Fe3Te in P4/nmm
functional: r²SCAN+rVV10
calculated band gap Eg: 0.00 eV

Cl4Cs3Fr in Im-3m
functional: HSE06
calculated band gap Eg: 6.48 eV

As2BaLi2 in I4/mmm
functional: HSE06
calculated band gap Eg: 0.62 eV

Al3F12H6LiO2 in R-3m
functional: GW (G₀W₀@r²SCAN)
calculated band gap Eg: 12.80 eV

Al2MgSe4 in R-3m
functional: an optimally tuned hybrid with spin-orbit coupling
calculated band gap Eg: 2.74 eV

LiS2Sc in I-42d
functional: HSE06
calculated band gap Eg: 3.74 eV

BaCrO2 in P4/mmm
functional: r2SCAN
calculated band gap Eg: 0.11 eV

Mo2O3 in Ia-3
functional: r²SCAN+U
calculated band gap Eg: 2.27 eV